DFT results

SrAl2P2 in P63/mmc, neutral Al interstitial, 40-atom cell by AM05 => calculated widest gap near the Fermi level 0.226 eV, calculated gap between filled and empty levels 0.000 eV